With rVV10, we obtain for LiFe<sub>2</sub>ZnAs<sub>2</sub> (No. 51) an average DOS within approximately ±0.4 eV of the Fermi level of 0.583 states/eV per atom.